Computed values

Task: estimate the a learned potential, which relaxed it where DFT didn't result for Ti3W5Ni2 (P4/mmm).
Answer: volume of the structure optimised with an ML potential alone 14.95 Å^3/atom, energy of formation from structural optimisation using only a machine-learning force field -0.128 eV atom⁻¹ and MLIP E_hull (MLIP-relaxed structure) 45 meV per atom

Q: What does a learned potential, which relaxed it where DFT didn't give for Y2Mn4O7 (P-1, no. 2)?
A: The volume of the structure optimised with an ML potential alone is 12.85 Å^3/atom, the energy of formation from structural optimisation using only a machine-learning force field is -2.694 eV atom⁻¹ and the MLIP E_hull (MLIP-relaxed structure) is 96 meV per atom.

Task: estimate the the learned potential PET-MAD, at its own relaxed structure and not DFT's result for KAu2As3 (Ama2, no. 40).
Answer: volume of the structure optimised with an ML potential alone 29.35 Å^3/atom, energy of formation from structural optimisation using only a machine-learning force field -0.173 eV atom⁻¹ and MLIP E_hull (MLIP-relaxed structure) 103 meV per atom

Q: What does a learned potential, which relaxed it where DFT didn't give for Pb2MnSiO6 (C2/c, no. 15)?
A: The volume of the structure optimised with an ML potential alone is 13.07 Å^3/atom, the energy of formation from structural optimisation using only a machine-learning force field is -1.990 eV atom⁻¹ and the MLIP E_hull (MLIP-relaxed structure) is 20 meV per atom.

Q: What does a learned potential, which relaxed it where DFT didn't give for TiMoN2 (R3m, no. 160)?
A: The volume of the structure optimised with an ML potential alone is 9.68 Å^3/atom, the energy of formation from structural optimisation using only a machine-learning force field is -0.976 eV atom⁻¹ and the MLIP E_hull (MLIP-relaxed structure) is 146 meV per atom.

Q: What does the learned potential PET-OMATPES, at its own relaxed structure and not DFT's give for KLiMnO3 (P-1, no. 2)?
A: The volume of the structure optimised with an ML potential alone is 12.75 Å^3/atom, the energy of formation from structural optimisation using only a machine-learning force field is -2.031 eV atom⁻¹ and the MLIP E_hull (MLIP-relaxed structure) is 79 meV per atom.

Task: estimate the a learned potential, which relaxed it where DFT didn't result for Be2BO3Br (P3, no. 143).
Answer: volume of the structure optimised with an ML potential alone 13.89 Å^3/atom, energy of formation from structural optimisation using only a machine-learning force field -2.590 eV atom⁻¹ and MLIP E_hull (MLIP-relaxed structure) 34 meV per atom

Q: What does the learned potential PET-OMATPES, at its own relaxed structure and not DFT's give for Hf2Ti6Ni9Si2 (P-6m2)?
A: The volume of the structure optimised with an ML potential alone is 13.23 Å^3/atom, the energy of formation from structural optimisation using only a machine-learning force field is -0.527 eV atom⁻¹ and the MLIP E_hull (MLIP-relaxed structure) is 49 meV per atom.

Task: estimate the a learned potential, which relaxed it where DFT didn't result for Gd3Ni3Ir10B2 (P3m1, no. 156).
Answer: volume of the structure optimised with an ML potential alone 15.21 Å^3/atom, energy of formation from structural optimisation using only a machine-learning force field -0.462 eV atom⁻¹ and MLIP E_hull (MLIP-relaxed structure) 54 meV per atom

Q: What does a learned potential, which relaxed it where DFT didn't give for Hf3Nb2Ir3 (P6_3/mcm, no. 193)?
A: The volume of the structure optimised with an ML potential alone is 17.86 Å^3/atom, the energy of formation from structural optimisation using only a machine-learning force field is -0.749 eV atom⁻¹ and the MLIP E_hull (MLIP-relaxed structure) is 9 meV per atom.

Task: estimate the the learned potential PET-MAD, at its own relaxed structure and not DFT's result for La7Pt4As6 (P-3m1, no. 164).
Answer: volume of the structure optimised with an ML potential alone 25.75 Å^3/atom, energy of formation from structural optimisation using only a machine-learning force field -1.525 eV atom⁻¹ and MLIP E_hull (MLIP-relaxed structure) 52 meV per atom

Q: What does a learned potential, which relaxed it where DFT didn't give for Y2Pt3Ge (P6_3/mmc, no. 194)?
A: The volume of the structure optimised with an ML potential alone is 18.05 Å^3/atom, the energy of formation from structural optimisation using only a machine-learning force field is -1.122 eV atom⁻¹ and the MLIP E_hull (MLIP-relaxed structure) is 50 meV per atom.